First-principles data

Formula	Space group	Functional	Remark	Result	experimental value
Hf3Ti2Cu3	Immm	DFT (r2SCAN)	-	average atomic basin volume of hafnium from Bader analysis 17.1 Å^3; average atomic basin volume of titanium from Bader analysis 14.0 Å^3; average atomic basin volume of copper from Bader analysis 18.5 Å^3	-
ordered Hg0.75Cd0.25S	I-42m	r2SCAN+rVV10	-	second-order elastic constant C11 71.6 GPa; second-order elastic constant C12 57.3 GPa; second-order elastic constant C13 57.3 GPa; second-order elastic constant C33 71.6 GPa; second-order elastic constant C44 21.2 GPa; second-order elastic constant C66 21.4 GPa	-
In3Sn2	R-3m	DFT (r2SCAN)	-	interband ε2 at 0.5 eV 170; interband ε2 at 0.75 eV 83; interband ε2 at 1 eV 48; interband ε2 at 1.25 eV 34; interband ε2 at 1.5 eV 32; interband ε2 at 2 eV 19	-
K3LaEr2Se6	C2/m	r2SCAN+rVV10	-	ΔEf -2.1 eV atom⁻¹	-
RbBiP2S6	P21	r2SCAN+rVV10	-	density-of-states mass of conduction electrons 7.5 m₀; effective conduction band density of states (300 K) 5.2e+20 cm⁻³; CB1–CB2 separation 0.02 eV; hole effective mass mp* 2.7 m₀; valence band DOS mass 3.2 m₀; hole effective density of states (Nv) at 300 K 1.4e+20 cm⁻³	-
YFeSn3	Cmmm	DFT (r2SCAN)	-	plasma frequency 2.07 eV; root-mean-square Fermi velocity 2.92 ×10⁵ m/s; ρλ 36.0 ×10⁻¹⁶ Ω m²; ωp,min 1.29 eV; largest principal plasma frequency 2.67 eV; product of resistivity and electron mean free path along the most favourable axis 21.6 ×10⁻¹⁶ Ω m²	-
Y3ZnGa3Sn2	P-62m	DFT (r2SCAN)	-	resistivity–mean free path product along the worst axis 27.8 ×10⁻¹⁶ Ω m²	-
Ba2In3Ge	Cm	DFT (r2SCAN)	-	ΔEf -0.6 eV atom⁻¹	-
Rb3VO3Se	P21/m	r2SCAN shifted to the HSE06 gap	-	photon energy at which the direct absorption coefficient reaches 1 μm⁻¹ 4.08 eV; computed energy difference ΔE (absorption onset minus band gap) 0.08 eV; photon energy at which the direct absorption coefficient reaches 10 μm⁻¹ 4.13 eV; direct absorption coefficient at 589 nm 0.00 per μm; theoretical maximum power conversion efficiency of a 0.5 μm thick solar cell from direct absorption 0.0 %	-
MoIrSi	Pnma	DFT (r2SCAN)	-	average on-site plus induced spin moment μs per Mo 0.80 μ_B	-
LaPt2Cu	R-3m	DFT (r2SCAN)	-	real permittivity ε′ at 633 nm 4.0; ε″(633 nm) 23	-
C4H14CuK2N6O8	P21/c	hybrid DFT (HSE06)	-	computed electronic band gap 4.3 eV	-
C6H6Cl2CuN4	P-1	r2SCAN+rVV10	-	E_hull 330 meV atom⁻¹; E_coh 4.58 eV atom⁻¹; ρ 2.00 g/cc	-
Na14Mg2O9	P-3	r2SCAN shifted to the HSE06 gap	-	photon energy at which the direct absorption coefficient reaches 1 μm⁻¹ 3.53 eV; computed energy difference ΔE (absorption onset minus band gap) 0.08 eV; photon energy at which the direct absorption coefficient reaches 10 μm⁻¹ 4.08 eV; direct absorption coefficient at 589 nm 0.00 per μm; theoretical maximum power conversion efficiency of a 0.5 μm thick solar cell from direct absorption 1.1 %	-
YBiO2Se	P21/m	DFT (r2SCAN)	-	computed Eg^dir 2.86 eV; computed band gap in the presence of spin-orbit coupling 2.04 eV	-
Al2MoF9	P-3m1	r2SCAN+U	-	highest spin moment in any atom-centred sphere 1.75 μ_B	-
KCo2O4	Pmmn	r2SCAN+U	-	computed Eg^dir 1.37 eV	-
Nb6NiC4	Cmcm	DFT (r2SCAN)	-	average Bader charge of Nb 1.49 e; average Bader charge of Ni -1.41 e; average Bader charge of C -1.87 e	-
SrZnGe2	Cmcm	DFT (r2SCAN)	metallic, and in good metals electrons carry most of the heat	bulk-to-shear modulus ratio 1.86; speed of sound (longitudinal) 4.19 km s⁻¹; transverse sound velocity 2.35 km s⁻¹; Debye sound velocity vD 2.61 km s⁻¹; ΘD 277 K; theoretical minimum κL 0.63 W m-1 K-1	-
Li2PbSnSeS3	Cm	r2SCAN shifted to the HSE06 gap	-	n (λ = 589 nm, E at 24° to a) 2.76; refractive index along the b axis at 589 nm 2.84; index of refraction at 589 nm for light polarized 16° from the c-axis 2.89	-
Mg2ZrSnO6	R3	DFT (r2SCAN)	-	volume per atom 11 Å³/atom	-
UB12	Fm-3m	DFT (r2SCAN)	-	interband ε2 at 0.5 eV 35; interband ε2 at 0.75 eV 30; interband ε2 at 1 eV 19; interband ε2 at 1.25 eV 17; interband ε2 at 1.5 eV 17; interband ε2 at 2 eV 12	-
TaN (tantalum nitride)	I41md	r2SCAN shifted to the HSE06 gap with spin–orbit coupling	-	zero-frequency electronic refractive index 4.20; electronic contribution to the dielectric constant 17.6; real part of the complex refractive index at 589 nm 5.34; Δn(λ → ∞) 0.249; 589 nm birefringence 0.423; photon energy at which the direct absorption coefficient reaches 1 μm⁻¹ 1.10 eV	TaN (phase not stated): refractive index 3.343 (film, at 632.8 nm)
Hg2SO4 (mercurous sulfate)	P2/c	GW (G₀W₀@r2SCAN)	-	computed electronic band gap 4.0 eV	-